Simulation summary

## monoclinic cadmium mercury selenide Cd$_{3}$HgSe$_{4}$ in Cm
PET-OMAD-S (machine-learned potential) results
average volume per atom: 28 A^3/atom

## orthorhombic Sc$_{4}$InAl intermetallic in Amm2
HSE06 results
computed electronic band gap: 0.0 eV